Computed values

| Compound | Symmetry | Method | Mean density of states in a window of roughly ±0.4 eV centred on E_F [states/eV per atom] |
|---|---|---|---|
| trigonal TaWNb₂S₈ | No. 156 | vdW-DF-cx | 0.530 |
| trigonal BaSr₂ZrAl₂O₉ | No. 164 | DFT (LDA) | 0.625 |